Formula & Symmetry & System & Functional & Remark & Result \\
\hline
hexagonal Li3P & P63/mmc & - & HSE06@PBE & - & calculated band gap 1.31 eV \\
CaFe2Al3 & P4/mmm & on the lattice of CaRu2Al3 & r2SCAN & doubtful & lowest optical phonon at the zone centre (negative if imaginary) 82.28 cm⁻¹ \\
V4ZnC2P & P-6m2, hexagonal & - & PET-OMAD-S (machine-learned potential) & - & energy of formation -0.61 eV/atom \\
Cu5In & C2/m, monoclinic & under biaxial strain of -3% in the (001) plane & r2SCAN & - & lowest optical phonon at the zone centre (negative if imaginary) 63.35 cm⁻¹ \\
Mg2HfTiN4 & P2/m, monoclinic & uniaxial strain ∥ [001]: +1.5% & PBEsol & - & volume 10.5 Å³/atom \\
KSrZr2O6 & P4/mmm & - & SevenNet-0 (machine-learned potential) & - & energy of formation -2.83 eV/atom \\
LaY3Rh4 & Cm, monoclinic & - & r2SCAN & - & energy of formation -0.80 eV/atom \\
MgCd2ZnO4 & Pmm2, orthorhombic & - & LDA & doubtful: it includes the strain energy of another functional's geometry & energy of formation -1.71 eV/atom \\
ZrTaSe3Te & P3m1, trigonal & at a pressure of 4 GPa & sX-LDA & - & calculated band gap 0.00 eV \\
Ta5Fe & Cmmm, orthorhombic & - & r2SCAN & - & density 15.98 g/cm³; mean distance to the nearest neighbour 2.743 Å; lattice constant a 4.526 Å; lattice constant b 9.796 Å; lattice constant c 4.503 Å; mean distance from the Ta site to its first shell of neighbours 2.949 Å \\
La2Ir2Ni & Immm, orthorhombic & - & SCAN & doubtful: it includes the strain energy of another functional's geometry & energy of formation -0.67 eV/atom \\
K2ThSnS4 & P2/m, monoclinic & - & PBEsol & - & bulk modulus 40 GPa \\
hafnium lead carbide (Hf2PbC) & P63/mmc, hexagonal & under biaxial strain of +1.5% in the (0001) plane & PBEsol & - & density of states within about 0.2 eV of the Fermi level 0.380 states/eV per atom; energy relative to the unstrained cell 6.900 meV/atom; mean in-plane stress, positive in tension 4.194 GPa \\
RbPbIrH6 & P3m1, trigonal & - & r2SCAN & - & static permittivity 20.0 \\
Ba2ZrS2Se2 & I4/mmm, tetragonal & - & PBEsol & without LO-TO splitting & top optical phonon 359 cm-1 \\
NiRhF6 & R-3, rhombohedral & - & r2SCAN & - & largest spin moment on one atom 1.806 μB \\
KNa2VO4 & I-42m, tetragonal & - & HSE06 & without LO-TO splitting & top optical phonon 859 cm-1 \\
BaSrLuBiO6 & F-43m, cubic & - & r²SCANh+SOC & - & volume 15.1 Å³/atom \\
Pb2H2O2ClBr & P3m1, trigonal & - & LDA & - & mean electronic relative permittivity 4.768; long-wavelength refractive index (mean over directions) 2.183; birefringence (extraordinary less ordinary index) 0.105 \\
TiAl & P21/m & - & HSEsol & - & density of states within about 0.2 eV of the Fermi level 0.572 states/eV per atom \\
Zr2Pt2GaAs & I-42d, tetragonal & - & PET-OMat-S (machine-learned potential) & - & elastic constant C44 66.51 GPa; Poisson's ratio (Hill average) 0.321; longitudinal speed of sound in a polycrystal 4.656 km/s; transverse speed of sound in a polycrystal 2.391 km/s; elastic Debye temperature 293.8 K \\
K4SiCN4 & C2/m, monoclinic & - & HSE06 & - & calculated band gap 2.22 eV \\
KNa2POS3 & Cm, monoclinic & - & SOGGA & - & hole mass (harmonic mean over directions) 1.235 m_e \\
ordered Rb0.75K0.25I & Cmmm, orthorhombic & under biaxial strain of -2% in the (001) plane & r²SCANh & - & calculated smallest direct gap 5.017 eV \\